Calculated properties

* ordered SnSe1.75S0.25 (space group R3m): DFT-HSE06 computed Eg 1.10 eV
* ZnSb2S (space group R3m): r²SCAN+D3(BJ) computed Eg 0.71 eV